DFT results

When monoclinic Fe4CoNiB4 (C2/m) is calculated with r²SCAN, the mean Ni–neighbor distance (2 nearest neighbors) is 2.101 Å and the mean Co–neighbor distance (2 nearest neighbors) is 2.138 Å.
When monoclinic La3Ni2Au2 (C2/m) is calculated with PBEsol, the mean Ni–neighbor distance (2 nearest neighbors) is 2.365 Å.